At the r2SCAN level, Cu6Sn5 in C2/c (η′-phase structure, axes b < c < a, β = 98°, in shear on (110) along [1-10], other stresses relaxed) shows a shear-induced dilatation at 1.4% shear strain of 0.0 %, a shear-induced dilatation at 3.5% shear strain of 0.1 %, a shear-induced dilatation at 7% shear strain of 0.4 %, a shear-induced dilatation at 10.5% shear strain of 0.8 %, a shear-induced dilatation at 14% shear strain of 1.4 % and a shear-induced dilatation at 17.5% shear strain of 2.1 %.
According to r2SCAN, CoSi2 in Fm-3m (fluorite-type structure, in shear on (110) along [001], other stresses relaxed) has a shear-induced dilatation at 1.4% shear strain of 0.0 %, a shear-induced dilatation at 3.5% shear strain of 0.0 %, a shear-induced dilatation at 7% shear strain of 0.1 % and a shear-induced dilatation at 10.5% shear strain of 0.2 %.
At the r2SCAN level, NbN (niobium nitride) in #225 (strained along the (111) plane normal, no lateral cell relaxation) (remark: in r2SCAN the structure is unstable, or nearly so, even before it's strained) shows a volume change at 54% tensile strain of 54.0 %, a volume change at 57% tensile strain of 57.0 % and a volume change at 60% tensile strain of 60.0 %.
According to r²SCAN+rVV10, MoS2 in P63/mmc (2H polytype, in shear on (10-10) along [-12-10], other stresses relaxed) (remark: past the first instability in r2SCAN+rVV10) has a shear-induced dilatation at 17.5% shear strain of 1.0 %, a shear-induced dilatation at 21% shear strain of 1.1 % and a shear-induced dilatation at 24.5% shear strain of 0.6 %.
According to r2SCAN, CuI in F-43m (in tension along [110], other stresses relaxed) has a volume change at 15% tensile strain of 3.6 %.
At the r2SCAN level, an ordered alloy with Te substituting for 1 of 16 Cu atoms in Cu (copper) in #225 (neutral Cu15Te cell with Im-3m symmetry, [110] tension, lateral contraction and shears free to relax) shows a volume change at 10% tensile strain of 1.2 %.
At the r2SCAN level, VAl3 (vanadium trialuminide) in #139 (D0₂₂, (001)[110] shear, other stress components relaxed) (remark: run without spin, though a magnetic state lies lower at the highest stress; past the first instability in r2SCAN) shows a shear-induced dilatation at 21% shear strain of 3.9 %, a shear-induced dilatation at 24.5% shear strain of 5.1 % and a shear-induced dilatation at 28% shear strain of 6.4 %.
According to r2SCAN, AlMo3 in #223 (Cr3Si-type, uniaxial tension along [100], other stress components relaxed) has a volume change at 1% tensile strain of 0.6 %, a volume change at 2.5% tensile strain of 1.4 %, a volume change at 5% tensile strain of 2.9 %, a volume change at 7.5% tensile strain of 4.5 %, a volume change at 10% tensile strain of 6.1 % and a volume change at 12.5% tensile strain of 7.7 %.
At the r2SCAN level, an ordered alloy with Zr substituting for 1 of 16 Mo atoms in Mo (molybdenum) in #229 (uncharged Mo15Zr ordered cell, symmetry Pm-3m, pulled along [100] under uniaxial stress) shows a volume change at 1% tensile strain of 0.5 %, a volume change at 2.5% tensile strain of 1.2 %, a volume change at 5% tensile strain of 2.4 %, a volume change at 7.5% tensile strain of 3.6 %, a volume change at 10% tensile strain of 4.6 % and a volume change at 11.2% tensile strain of 5.0 %.
According to r2SCAN, TiAl (titanium aluminide) in #123 (L1_0 phase strained along the normal of (110) with the in-plane dimensions held fixed) has a volume change at 1.2% tensile strain of 1.2 %, a volume change at 3% tensile strain of 3.0 %, a volume change at 6% tensile strain of 6.0 % and a volume change at 9% tensile strain of 9.0 %.
At the r2SCAN level, an ordered alloy with Au substituting for 1 of 16 W atoms in W (tungsten) in #229 (uncharged W15Au ordered cell, symmetry Pm-3m, pulled along [100] under uniaxial stress) shows a volume change at 15% tensile strain of 3.6 %, a volume change at 16.3% tensile strain of 3.7 %, a volume change at 17.5% tensile strain of 3.8 %, a volume change at 18.1% tensile strain of 3.7 %, a volume change at 18.8% tensile strain of 3.5 % and a volume change at 20% tensile strain of 3.1 %.
According to r2SCAN, Re (rhenium) in #194 (stretched along [0001], otherwise unconstrained) (remark: in r2SCAN the structure is unstable, or nearly so, even before it's strained) has a volume change at 1% tensile strain of 0.5 %, a volume change at 2.5% tensile strain of 1.4 %, a volume change at 5% tensile strain of 2.9 %, a volume change at 7.5% tensile strain of 4.5 %, a volume change at 10% tensile strain of 6.1 % and a volume change at 12.5% tensile strain of 7.6 %.